Compound & Symmetry & Method & Linear birefringence & Refractive index n \\
\hline
Mg$_2$Si$_5$O$_{12}$ & I222 & r2SCAN, of the electrons alone, at long wavelengths & 0.008 & 1.503 \\